Calculated properties

[r2SCAN on r2SCAN+rVV10 geometries] hydroxylated wurtzite ZnO(0001), with 5.6 bridging OH per nm², O atom (in C2H5O3Zn; bonded to 2 O) of the adsorbed product of the step O-ZnEt* + O3 → O-Zn(OOOEt)* (earlier: ZnEt2 binds at O-H and loses Et as C2H6), coverage 0.92 per nm² (remark: the slab has an unscreened polarization field; the product may have lower forms; less sure, as electrons probably drifted into a level that the hole pulls down): O Bader charge (core-hole state, incl. hole charge) = 0.00 e, increase in the adsorbate's Bader electron population with the core hole (an overestimate of the charge transfer) = 0.35
[r²SCAN] alpha-Al₂O₃ (R3̄c, No. 167), C–Cl defect pair (C(Al)–Cl(O)), q = +2: average Bader charge of 2 O atoms 1.2 Å from the defect center = -1.37 e, Bader charge of one O atom 1.6 Å from the defect center = -1.37 e, Bader charge of one O atom 2.5 Å from the defect center = -1.67 e, average Bader charge of 2 O atoms 2.8 Å from the defect center = -1.67 e, average Bader charge of 2 Al atoms 2.8 Å from the defect center = 2.50 e, average Bader charge of 2 O atoms 3.1 Å from the defect center = -1.63 e
[r2SCAN on r2SCAN+rVV10 geometries] α-cristobalite SiO₂(101) surface with 4.9 single silanol groups per nm², surface O atom (bonded to Si, and to Si of the adsorbate; 0.1 Å above the adsorbate-free surface's top heavy atom) beside the adsorbed product of the step O-SiMe2(NMe2)* + H2O → O-SiMe2(OH)* + HNMe2 (earlier: SiMe2(NMe2)2 binds at O-H and loses NMe2 as HNMe2), θ = 0.61 nm⁻² (remark: the product may have lower forms): ground-state QTAIM charge of O = -1.64 e, O Bader charge (core-hole state, incl. hole charge) = -0.91 e
[r²SCAN] monoclinic HfO₂ (P2₁/c, No. 14), C–H defect pair (C(O)–Hᵢ), charge -1, on the O site with 4 Hf at 2.14 to 2.25 Å, atom: O with 4 Hf at 2.12 to 2.33 Å and 1 C at 2.65 Å, 2.6 Å from the defect: O Bader charge q (ground state) = -1.35 e, change in O Bader charge relative to the perfect crystal = 0.00 e
[r²SCAN] InGaZnO₄ (P2/m, No. 10), substitutional N on the O site (N(O)), ordered Ga/Zn rows, defect charge -1, site: O, nearest neighbors: 2 × Ga at 1.90 Å, 2 × Zn at 1.99–2.34 Å: Bader charge of one O atom 3.1 Å from the defect center = -1.28 e, average Bader charge of 2 O atoms 3.2 Å from the defect center = -1.31 e, average Bader charge of 2 O atoms 3.3 Å from the defect center = -1.31 e, Bader charge of one O atom 3.4 Å from the defect center = -1.31 e, Bader charge of one Ga atom 3.9 Å from the defect center = 1.93 e